DFT results

Within hybrid DFT (HSE06), Zn4SeS2Te (I-4) is found to have a ΔE_mix vs. I-42m Zn4Se3Te and I-42m Zn4S3Te of -1.128 meV/atom.